At the DFT-HSE06 level, substitutional Be (BeSi) in c-Si (charge -1, spin 1/2, about Cs symmetry, nucleus: Si with 4 Si at 2.36 to 2.37 Å, 2.36 Å from the atom with the most spin, mean of 2 alike) (remark: probably depends on the cell's size) shows a ∫(ρ↑ − ρ↓) dV over the atom's Voronoi cell of 0.021 electrons, an integrated p spin density inside the atomic PAW sphere of 0.007 electrons and a d contribution to the site's PAW-sphere spin magnetisation of 0.002 electrons.
At the DFT-HSE06 level, H interstitial in the interfacial region of amorphous SiO2 on the (-201) surface of β-Ga2O3 (1.6 Å into the amorphous SiO2 from interface 2, bonded to 1 O at charge +1, bonded to 1 Ga at charge -1) (remark: one site in one model; one charge is only metastable; the H stays a proton, with its electrons on the stack's own atoms; not converged with the cell's size; its depth differs with its charge; this method missed its lab check) shows a (+1/0) CTL referenced to the VBM of β-Ga2O3 of 5.77 eV, a transition level below conduction band of β-Ga2O3 (+1/0) of -1.58 eV, a thermodynamic charge-state transition energy (+1/0) measured from the valence band top of amorphous SiO2 of 6.18 eV and a separation between the amorphous SiO2 conduction-band edge and the +1/0 trap level, EC − Et of 1.29 eV.